Compound; Case; Functional; Remark; Result
initially clean bixbyite In₂O₃(111) after adsorption of 5.1 HCl/nm²; reaction HCl(g) → HCl(surface, split or whole), surface unit cell of 1.78 nm²; (RPA+rSE)@PBEsol//r2SCAN+rVV10; "not checked against measurements; a rebuilt layer, which a real surface needn't reach"; coverage-averaged reaction energy, 0 → this coverage -1.61 eV
originally adsorbate-free Ge(100) with buckled dimer rows in p(2×2) order, with 1.6 Cl nm⁻² added by adsorption; reaction Cl(g) → Cl(surface), surface unit cell of 1.28 nm²; rev-vdW-DF2//r2SCAN+rVV10; r2SCAN+rVV10 missed its lab check on metals; coverage-averaged reaction energy, 0 → this coverage -3.43 eV
bare Cu(111) following chlorine adsorption, 1.5 × 10¹⁴ cm⁻² Cl added; reaction Cl(g) → Cl(surface), surface unit cell of 0.66 nm²; r2SCAN+rVV10; this method missed its lab check; coverage-averaged reaction energy, 0 → this coverage -3.61 eV
initially bare Si(100), with buckled dimers (p(2×2)), after adsorbing 13.5 Br per nm²; reaction 1/2 Br2(g) → Br(surface), 1.18 nm² cell; r2SCAN+rVV10; "this method missed its lab check on metals; a rebuilt layer, which a real surface needn't reach"; "coverage-averaged reaction energy, 0 → this coverage -1.76 eV; coverage-averaged reaction energy, 10.2 nm⁻² → this coverage -1.25 eV"
bare Ru(101̄0) following oxygen adsorption, 6.5 × 10¹⁴ cm⁻² O added; reaction 1/2 O2(g) → O(surface), surface unit cell of 0.92 nm²; rev-vdW-DF2//r2SCAN+rVV10; "r2SCAN+rVV10 missed its lab check; r2SCAN+rVV10's magnetism here may be an artefact"; "coverage-averaged reaction energy, 0 → this coverage -2.81 eV; coverage-averaged reaction energy, 4.4 nm⁻² → this coverage -2.57 eV"
GaN(0001) (initially 0.75 ML OH + 0.25 ML H₂O filling the Ga top sites) with 2.9 Br atoms per nm² in place of OH; reaction OH(surface) + 1/2 Br2(g) → Br(surface) + 1/2 O2(g) + 1/2 H2(g), surface unit cell of 1.05 nm²; HSE06//r2SCAN+rVV10; "not checked against measurements; a rebuilt layer, which a real surface needn't reach; the polar slab has an unscreened field; the starting surface has a lower form"; coverage-averaged reaction energy, 0 → this coverage 1.38 eV
AlN(10-10), with one OH on each top Al and one H on each top N, after replacing 6.5 OH per nm² by F; reaction OH(surface) + 1/2 F2(g) → F(surface) + 1/2 O2(g) + 1/2 H2(g), surface unit cell of 0.93 nm²; rev-vdW-DF2//r2SCAN+rVV10; "not checked against measurements; the starting surface has a lower form"; coverage-averaged reaction energy, 0 → this coverage -0.72 eV
Cl-covered NiAl(110) at a coverage of 4.3 Cl atoms/nm², starting from the clean surface; reaction HCl(g) → Cl(surface) + 1/2 H2(g), surface unit cell of 0.92 nm²; r2SCAN+rVV10; this method missed its lab check; coverage-averaged reaction energy, 0 → this coverage -1.18 eV